At the DFT-HSE06 level, monoclinic VWRh4 (P2/m) (remark: doubtful: it includes the strain energy of another functional's geometry) shows an energy of mixing from WRh2 and VRh2 in the I4/mmm structure of -3.907 meV/atom. At the r²SCAN+SOC level, V3WRh8 (C2/m) (remark: doubtful: it includes the strain energy of another functional's geometry) shows an energy of mixing from WRh2 and VRh2 in the I4/mmm structure of 0.702 meV/atom.